DFT results

Pd9Ni2Au (P4/mmm)
functional: EAM (force field)
lowest zone-center optical phonon frequency (negative if imaginary): 63.76 cm-1

FePdS2 (P-6m2)
functional: PBEsol
bulk modulus B: 111 GPa

HfZr2GeS8 (C222)
functional: MS1
conduction-band effective mass: 0.58 m_0

CH2Br2 (C2/c)
functional: HSE06+D3
theoretical band gap E_g: 5.7 eV

MnFe8Pt3 (P2/m)
functional: PBEsol
remark: not the ground state
cell volume per atom: 12 A^3/atom

hafnium silicate (Cmmm), +2.4% biaxial strain in the (010) plane, other dimensions held
functional: r2SCAN
hole conductivity effective mass (directional harmonic mean): 1.654 m_0
average in-plane stress (tensile positive): 17.49 GPa

Cu2CdIn2Se5 (Cm), -1.6% biaxial strain in the (001) plane
functional: r2SCAN
strain energy: 2.755 meV atom⁻¹
average in-plane stress (tensile positive): -1.101 GPa

Zr2TiS3Se3 (R3), +0.5% uniaxial strain along [11-20]
functional: rev-vdW-DF2
strain energy: 0.189 meV atom⁻¹
stress along the uniaxial loading direction (positive for tension): 0.564 GPa

Ru3Te4 (R-3m)
functional: PBEsol+DMFT
max. long-lived d moment (PM state): 0.170 Bohr magnetons
largest equal-time local magnetic moment of any d shell: 1.564 Bohr magnetons
quasiparticle mass enhancement: 1.174

Cr2NiAu (P4/mmm)
functional: PBEsol
density: 11.67 g cm⁻³
avg. NN distance r_NN: 2.558 Å
lattice parameter a: 3.618 Å
cell parameter along the c axis: 3.910 Å
mean distance d_avg of the 12 nearest atoms from the Au site: 2.628 Å

TiRh2Al (Fm-3m)
functional: r2SCAN
density: 8.307 g cm⁻³
avg. NN distance r_NN: 2.631 Å
lattice parameter a: 6.077 Å
mean distance d_avg of the 8 nearest atoms from the Rh site: 2.631 Å

NbNiMo4 (Cmmm)
functional: HSE06
remark: without LO-TO splitting
ω_max(Γ): 256 cm-1